Formula & Method & Remark & r(Al–F) within the adsorbate [angstrom] \\
\hline
Al(CH$_3$CH(CH$_2$)CH$_3$)2F/Al-terminated D0₂₃-ZrAl$_3$(110) & rev-vdW-DF2 & some starts fell apart, so it may be short-lived & 1.89 \\